Q: What does DD-RSH-CAM give for W on Ge's site in Ge4SeS3 (P-1) (an ordered alloy, on the 2i site with 3 S neighbours at a mean 2.44 Å)?
A: The nearest-neighbour W–S distance, charge state -2 is 2.42 Å and the W off-site displacement, q = -2 is 0.84 Å.

Q: What does HSE06 give for the W interstitial in ordered GeSe$_{0.75}$S$_{0.25}$ (#2) (an ordered alloy)?
A: The nearest-neighbour W–S distance, charge state +4 is 2.41 Å, the nearest-neighbour W–S distance, charge state +3 is 2.41 Å, the nearest-neighbour W–S distance, charge state +2 is 2.38 Å, the nearest-neighbour W–S distance, charge state +1 is 2.40 Å, the nearest-neighbour W–Ge distance, charge state 0 is 2.43 Å and the nearest-neighbour W–Ge distance, charge state -2 is 2.47 Å.